First-principles data

With vdW-DF-cx, we obtain for Ag₃B (P6₃22, no. 182) (using the Pd₃B cell parameters) a N(E) within ~0.2 eV of EF of 0.187 states/eV per atom.
With DFT-PBEsol, we obtain for NaGaAs (C2/m, no. 12) (ε_biax = -2% in the (001) plane) a strain energy Es of 4.285 meV atom⁻¹ and an average in-plane normal stress (+ tensile, − compressive) of -1.540 GPa.